DFT results

[PBEsol] orthorhombic V2NbMoO8 [No. 65], +0.8% axial strain in the [001] direction: maximum first-shell bond length around vanadium = 1.962 Å, mean lateral strain ε_lat = -0.232 %
[r²SCAN] monoclinic TaVO5 [No. 11], at p = 6 GPa: maximum first-shell bond length around vanadium = 1.980 Å, change in cell volume = -3.246 %
[r²SCAN] monoclinic Ta2VNb3C6 [No. 12], +0.75% isotropic strain within the (100) plane: maximum first-shell bond length around vanadium = 2.197 Å, (100) out-of-plane strain = -0.287 %
[r²SCAN] monoclinic Hf2V2CN3 [No. 12], +3% isotropic strain within the (100) plane: maximum first-shell bond length around vanadium = 2.339 Å, (100) out-of-plane strain = -1.851 %
[r²SCAN] monoclinic NbVMoO8 [No. 8], +1% axial strain in the [001] direction: maximum first-shell bond length around vanadium = 1.725 Å, mean lateral strain ε_lat = -0.155 %
[PBEsol] WTiV2Si4 [Pmm2]: maximum first-shell bond length around vanadium = 3.022 Å
[r²SCAN] orthorhombic HfTiV2O8 [No. 35], +1% isotropic strain within the (010) plane: maximum first-shell bond length around vanadium = 1.979 Å, (010) out-of-plane strain = 0.051 %
[PBE] orthorhombic VNbO4 [No. 65], +3% axial strain in the [010] direction: maximum first-shell bond length around vanadium = 2.095 Å, mean lateral strain ε_lat = -0.431 %
[PBE+D3(BJ)] VCl2 [C2/m], -2% biaxial strain in the (001) plane: maximum first-shell bond length around vanadium = 2.444 Å, (001) out-of-plane strain = 1.559 %
[PBE] monoclinic TaNbV2N4 [No. 6], +0.75% axial strain in the [100] direction: maximum first-shell bond length around vanadium = 2.244 Å, mean lateral strain ε_lat = -0.167 %
[PBEsol] orthorhombic WTi2VO8 [No. 21], +1.2% axial strain in the [010] direction: maximum first-shell bond length around vanadium = 2.002 Å, mean lateral strain ε_lat = -0.249 %
[PBEsol] monoclinic Ti3VSi3Ge [No. 6], +2% isotropic strain within the (010) plane: maximum first-shell bond length around vanadium = 3.223 Å, (010) out-of-plane strain = -1.948 %
[PBE+D3(BJ)] orthorhombic W3VS8 [No. 25]: maximum first-shell bond length around vanadium = 2.363 Å
[r²SCAN] monoclinic Hf2VPtSi4 [No. 6], -1% axial strain in the [100] direction: maximum first-shell bond length around vanadium = 3.136 Å, mean lateral strain ε_lat = 0.481 %
[PBEsol] monoclinic Ca2VN3 [No. 15], +0.75% isotropic strain within the (001) plane: maximum first-shell bond length around vanadium = 1.861 Å, (001) out-of-plane strain = -0.444 %
[PBEsol] monoclinic HfTiV2N4 [No. 10], +2% isotropic strain within the (001) plane: maximum first-shell bond length around vanadium = 2.122 Å, (001) out-of-plane strain = -1.637 %